DFT results

[harmonic transition-state theory on r2SCAN+rVV10//rev-vdW-DF2] reaction Rh(EtCp)(chd)* → Rh(chd)* + (EtCp)* on Rh(111) precovered with 7.6 CO per nm², 1.57 nm² cell, chd: 1,3-cyclohexadiene (remark: the same calculation in rev-vdW-DF2 missed its lab check on clean surfaces' barriers; a lower path may have been missed; DFT didn't follow the whole path; the slab's lower magnetic state isn't used; may be too fast, as any rise to the separated fragments isn't counted): log10 of the forward rate constant in s⁻¹ (200 °C) = 9.1, log10 of the forward rate constant in s⁻¹ (300 °C) = 9.5, log10 of the forward rate constant in s⁻¹ (400 °C) = 9.9
[harmonic transition-state theory on optB88-vdW//rev-vdW-DF2] reaction Co(tmeda)* → Co* + tmeda* on Co/Si-terminated CoSi2(110), tmeda: tetramethylethylenediamine (remark: the same calculation in rev-vdW-DF2 missed its lab check on barriers; the saddle is mainly another motion than the bond's breaking): log10 of the forward rate constant in s⁻¹ (200 °C) = 7.5, log10 of the forward rate constant in s⁻¹ (300 °C) = 8.4, log10 of the forward rate constant in s⁻¹ (400 °C) = 9.1, log10 of the backward rate constant in s⁻¹ (300 °C, per site at unit coverages) = 3.5
[harmonic transition-state theory on optB88-vdW//rev-vdW-DF2] reaction HfH(cyclo[CCHCHCHCH])Cp(NH)* → HfH(cyclo[CCHCHCHCH])(Cp)* + NH* on Hf/N-terminated HfN(100) (remark: the same calculation in rev-vdW-DF2 missed its lab check on barriers): log10 of the forward rate constant in s⁻¹ (200 °C) = -4.3, log10 of the forward rate constant in s⁻¹ (300 °C) = -1.4, log10 of the forward rate constant in s⁻¹ (400 °C) = 0.7, log10 of the backward rate constant in s⁻¹ (300 °C, per site at unit coverages) = 12.9
[harmonic transition-state theory on r2SCAN+rVV10//rev-vdW-DF2] reaction Cu(vtms)* → Cu* + vtms* on Al/Cu-terminated θ-CuAl2(101), vtms: vinyltrimethylsilane, SiC5H12 (remark: the same calculation in rev-vdW-DF2 missed its lab check on barriers; the saddle has no imaginary mode on a rigid slab): log10 of the forward rate constant in s⁻¹ (200 °C) = 6.7, log10 of the forward rate constant in s⁻¹ (300 °C) = 7.6, log10 of the forward rate constant in s⁻¹ (400 °C) = 8.3, log10 of the backward rate constant in s⁻¹ (300 °C, per site at unit coverages) = 8.0
[harmonic transition-state theory on RPBE//rev-vdW-DF2] the reaction Ru(Me-amd)2(CO)2* → Ru(Me-amd)(CO)2* + Me-amd* on Ru(0001) precovered with 15.7 Zn per nm², 1.59 nm² cell, Me-amd: N,N'-dimethylacetamidinate (remark: DFT didn't follow the whole path; may be too fast, as any rise to the separated fragments isn't counted; the reactant is unbound in this method, so this means little): log10 of the forward rate constant in s⁻¹ (200 °C) = -5.4, log10 of the forward rate constant in s⁻¹ (300 °C) = -2.7, log10 of the forward rate constant in s⁻¹ (400 °C) = -0.8
[harmonic transition-state theory on r2SCAN+rVV10//rev-vdW-DF2] the reaction SiH2Cl2* → SiHCl2* + H* on Si-terminated MnP-type RhSi(011) (axes b < a < c) precovered with 4.4 PF3 per nm², 1.58 nm² cell (remark: the same calculation in rev-vdW-DF2 missed its lab check on clean surfaces' barriers): log10 of the forward rate constant in s⁻¹ (200 °C) = 9.1, log10 of the forward rate constant in s⁻¹ (300 °C) = 9.4, log10 of the forward rate constant in s⁻¹ (400 °C) = 9.6, log10 of the backward rate constant in s⁻¹ (300 °C, per site at unit coverages) = 7.4, log10 of the reaction probability per collision from the gas (300 °C, if the layer doesn't block it) = -3.7
[harmonic transition-state theory on rev-vdW-DF2] MoCl5* → MoCl4* + Cl* on Mo(321) precovered with 7.2 CH3/nm², 1.11 nm² cell (remark: this method missed its lab check on clean surfaces' barriers; the layer rearranges into a higher form than its reference, and a lower one may exist; the search may have missed a lower arrangement of the layer; may be too fast, as any rise to the separated fragments isn't counted): log10 of the forward rate constant in s⁻¹ (200 °C) = 9.4, log10 of the forward rate constant in s⁻¹ (300 °C) = 9.9, log10 of the forward rate constant in s⁻¹ (400 °C) = 10.4, log10 of the reaction probability per collision from the gas (300 °C, if the layer doesn't block it) = 0.0
[harmonic transition-state theory on RPBE//rev-vdW-DF2] fragmentation of surface-bound Al(CH3)3 into Al(CH3)2 and CH3 adsorbates on Al-terminated Al3Ta(110) after preadsorption of 5.7 × 10¹⁴ I atoms/cm², 1.4 nm² cell (remark: the layer rearranges into a higher form than its reference, and a lower one may exist; it may split as it lands; only an estimate, as no saddle converged; the reactant is unbound in this method, so this means little): log10 of the forward rate constant in s⁻¹ (200 °C) = 10.9, log10 of the forward rate constant in s⁻¹ (300 °C) = 11.3, log10 of the forward rate constant in s⁻¹ (400 °C) = 11.5
[harmonic transition-state theory on rev-vdW-DF2] the reaction NH2* → NH* + H* on Si-terminated tetragonal MoSi2(112) precovered with 16.9 Si per nm², 1.24 nm² cell (remark: this method missed its lab check on clean surfaces' barriers; the surface itself rearranges; the layer rearranges into a lower form than its reference; the layer has a lower arrangement that the search missed; counts from the reactant's rearranged layer): log10 of the forward rate constant in s⁻¹ (200 °C) = 1.8, log10 of the forward rate constant in s⁻¹ (300 °C) = 3.8, log10 of the forward rate constant in s⁻¹ (400 °C) = 5.1
[harmonic transition-state theory on rev-vdW-DF2] decomposition of adsorbed CH3NCH to adsorbed CH3N and adsorbed CH on Si/Ti-terminated Ti5Si3(0001) (remark: this method missed its lab check on barriers; the program warned about an electronic state): log10 of the forward rate constant in s⁻¹ (200 °C) = 2.3, log10 of the forward rate constant in s⁻¹ (300 °C) = 4.2, log10 of the forward rate constant in s⁻¹ (400 °C) = 5.6, log10 of the backward rate constant in s⁻¹ (300 °C, per site at unit coverages) = -6.8
[harmonic transition-state theory on r2SCAN+rVV10//rev-vdW-DF2] HI* → H* + I* on Si-terminated tetragonal WSi2(112) with 4.8 preadsorbed Cl atoms per nm², 1.24 nm² cell (remark: the same calculation in rev-vdW-DF2 missed its lab check on clean surfaces' barriers): log10 of the forward rate constant in s⁻¹ (200 °C) = 9.1, log10 of the forward rate constant in s⁻¹ (300 °C) = 9.6, log10 of the forward rate constant in s⁻¹ (400 °C) = 10.0
[harmonic transition-state theory on optB88-vdW//rev-vdW-DF2] hydrogen transfer from CH2C* to the Sc/Si-terminated ScSi(010) surface (c < a < b axis convention) to give CHC* and H* (remark: the same calculation in rev-vdW-DF2 missed its lab check on barriers): log10 of the forward rate constant in s⁻¹ (200 °C) = 4.7, log10 of the forward rate constant in s⁻¹ (300 °C) = 6.2, log10 of the forward rate constant in s⁻¹ (400 °C) = 7.2, log10 of the backward rate constant in s⁻¹ (300 °C, per site at unit coverages) = 5.7
[harmonic transition-state theory on optB88-vdW//rev-vdW-DF2] bond cleavage in Mo(NH3)I2* yielding Mo(NH3)I* and I* on the Mo/N-terminated (001) facet of β-phase Mo2N (remark: the same calculation in rev-vdW-DF2 missed its lab check on barriers; the saddle has no imaginary mode on a rigid slab; the saddle is mainly another motion than the bond's breaking): log10 of the forward rate constant in s⁻¹ (200 °C) = 12.4, log10 of the forward rate constant in s⁻¹ (300 °C) = 12.4, log10 of the forward rate constant in s⁻¹ (400 °C) = 12.5, log10 of the backward rate constant in s⁻¹ (300 °C, per site at unit coverages) = 9.4
[harmonic transition-state theory on RPBE//rev-vdW-DF2] bond scission in CHCHCCHCHCHC* to give CHCCHCHCHC* and CH* on NiSi(010) with a mixed Ni–Si termination (axis convention b < a < c) (remark: the surface itself rearranges; the barrier may be too low, as DFT didn't follow the whole path): log10 of the forward rate constant in s⁻¹ (200 °C) = 1.5, log10 of the forward rate constant in s⁻¹ (300 °C) = 3.6, log10 of the forward rate constant in s⁻¹ (400 °C) = 5.1, log10 of the backward rate constant in s⁻¹ (300 °C, per site at unit coverages) = 5.7
[harmonic transition-state theory on RPBE//rev-vdW-DF2] CH3CH2OH* → CH3CHOH* + H* on Ir(111) precovered with 2.9 PF3/nm², 1.03 nm² cell: log10 of the forward rate constant in s⁻¹ (200 °C) = 5.1, log10 of the forward rate constant in s⁻¹ (300 °C) = 6.5, log10 of the forward rate constant in s⁻¹ (400 °C) = 7.5, log10 of the backward rate constant in s⁻¹ (300 °C, per site at unit coverages) = 7.3
[harmonic transition-state theory on rev-vdW-DF2] Al(Me-amd)(C2H5) dissociation on Al-terminated Ni2Al3(10-11) (Al(Me-amd)(C2H5)* → Al(C2H5)* + Me-amd*), Me-amd: N,N'-dimethylacetamidinate (remark: this method missed its lab check on barriers; DFT didn't follow the whole path): log10 of the forward rate constant in s⁻¹ (200 °C) = 2.8, log10 of the forward rate constant in s⁻¹ (300 °C) = 4.7, log10 of the forward rate constant in s⁻¹ (400 °C) = 6.0, log10 of the backward rate constant in s⁻¹ (300 °C, per site at unit coverages) = 3.4
[harmonic transition-state theory on rev-vdW-DF2] the reaction Al(CH3)* + H* → Al* + CH4* on Al-terminated D023-ZrAl3(110) (remark: this method missed its lab check on barriers): log10 of the forward rate constant in s⁻¹ (200 °C, per site at unit coverages) = -7.0, log10 of the forward rate constant in s⁻¹ (300 °C, per site at unit coverages) = -3.5, log10 of the forward rate constant in s⁻¹ (400 °C, per site at unit coverages) = -1.0, log10 of the backward rate constant in s⁻¹ (300 °C, per site at unit coverages) = -4.5
[harmonic transition-state theory on optB88-vdW//rev-vdW-DF2] loss of CH3CH(CH2)CH3 from cyclopentadienyl Al(CH3CH(CH2)CH3)2(Cp)* to give Al(CH3CH(CH2)CH3)(Cp)* and CH3CH(CH2)CH3* on the Al termination of RuAl(100) (remark: the same calculation in rev-vdW-DF2 missed its lab check on barriers; an adsorbate's ring lies on the surface, and has nearly left its metal): log10 of the forward rate constant in s⁻¹ (200 °C) = 5.2, log10 of the forward rate constant in s⁻¹ (300 °C) = 6.5, log10 of the forward rate constant in s⁻¹ (400 °C) = 7.5
[harmonic transition-state theory on RPBE//rev-vdW-DF2] COH* → CO* + H* on the Si/Ti-terminated C54-TiSi2(131) surface (lattice parameters a < b < c): log10 of the forward rate constant in s⁻¹ (200 °C) = 7.2, log10 of the forward rate constant in s⁻¹ (300 °C) = 8.2, log10 of the forward rate constant in s⁻¹ (400 °C) = 8.9, log10 of the backward rate constant in s⁻¹ (300 °C, per site at unit coverages) = -0.5
[harmonic transition-state theory on RPBE//rev-vdW-DF2] step with initial state cyclo[C(CH3)(NCH3)N(CH3)SiH]* and final state SiHC(CH3)(NCH3)2* on Co (0001) (remark: the barrier may be far too high, as the path may not begin at the reactant's lowest pose; only an estimate, as no saddle converged): log10 of the forward rate constant in s⁻¹ (200 °C) = -12.4, log10 of the forward rate constant in s⁻¹ (300 °C) = -7.9, log10 of the forward rate constant in s⁻¹ (400 °C) = -4.7, log10 of the backward rate constant in s⁻¹ (300 °C) = 1.9
[harmonic transition-state theory on optB88-vdW//rev-vdW-DF2] AlCl2* + CuI* → AlCl2I* + Cu* step on the (001) facet of the η2 phase of CuAl with Al/Cu termination, Miller indices referred to axes b < c < a (remark: the same calculation in rev-vdW-DF2 missed its lab check on barriers; the saddle is only one stage's, and another may be higher; DFT didn't follow the whole path): log10 of the forward rate constant in s⁻¹ (200 °C, per site at unit coverages) = 8.5, log10 of the forward rate constant in s⁻¹ (300 °C, per site at unit coverages) = 9.1, log10 of the forward rate constant in s⁻¹ (400 °C, per site at unit coverages) = 9.6, log10 of the backward rate constant in s⁻¹ (300 °C, per site at unit coverages) = 11.4
[harmonic transition-state theory on rev-vdW-DF2] CH2CH(CH)O* → CH2CHO* + CH* on Pt(111) (remark: this method missed its lab check on barriers): log10 of the forward rate constant in s⁻¹ (200 °C) = 8.5, log10 of the forward rate constant in s⁻¹ (300 °C) = 9.4, log10 of the forward rate constant in s⁻¹ (400 °C) = 10.0, log10 of the backward rate constant in s⁻¹ (300 °C, per site at unit coverages) = -3.2
[harmonic transition-state theory on rev-vdW-DF2] reaction ZrF4* + SiI3* → ZrF3* + SiFI3* on Si-terminated ZrSi2(021) (axes c < a < b) (remark: this method missed its lab check on barriers; further bonds break past the saddle): log10 of the forward rate constant in s⁻¹ (200 °C, per site at unit coverages) = 4.1, log10 of the forward rate constant in s⁻¹ (300 °C, per site at unit coverages) = 5.8, log10 of the forward rate constant in s⁻¹ (400 °C, per site at unit coverages) = 6.9, log10 of the backward rate constant in s⁻¹ (300 °C, per site at unit coverages) = 13.1
[harmonic transition-state theory on r2SCAN+rVV10//rev-vdW-DF2] elementary step *AlH2(Me-amd) → *AlH2 + *Me-amd on Cu(111), Me-amd: N,N'-dimethylacetamidinate (remark: the same calculation in rev-vdW-DF2 missed its lab check on barriers; DFT didn't follow the whole path): log10 of the forward rate constant in s⁻¹ (200 °C) = 6.9, log10 of the forward rate constant in s⁻¹ (300 °C) = 8.0, log10 of the forward rate constant in s⁻¹ (400 °C) = 8.8, log10 of the reaction probability per collision from the gas (300 °C) = 0.0
[harmonic transition-state theory on rev-vdW-DF2] the reaction Ni(Me-amd)* + H* → Ni* + HMe-amd* on Al-terminated NiAl(100), HMe-amd: N,N'-dimethylacetamidine, Me-amd: N,N'-dimethylacetamidinate (remark: this method missed its lab check on barriers): log10 of the forward rate constant in s⁻¹ (200 °C, per site at unit coverages) = -2.1, log10 of the forward rate constant in s⁻¹ (300 °C, per site at unit coverages) = 0.5, log10 of the forward rate constant in s⁻¹ (400 °C, per site at unit coverages) = 2.4, log10 of the backward rate constant in s⁻¹ (300 °C, per site at unit coverages) = 2.7
[harmonic transition-state theory on rev-vdW-DF2] the reaction Si3H8* → SiH3SiHSiH3* + H* on Co/Si-terminated CoSi(100) precovered with 13.7 Si per nm², 1.17 nm² cell (remark: this method missed its lab check on clean surfaces' barriers): log10 of the forward rate constant in s⁻¹ (200 °C) = 8.2, log10 of the forward rate constant in s⁻¹ (300 °C) = 8.9, log10 of the forward rate constant in s⁻¹ (400 °C) = 9.4, log10 of the backward rate constant in s⁻¹ (300 °C, per site at unit coverages) = 0.1, log10 of the reaction probability per collision from the gas (300 °C) = -2.8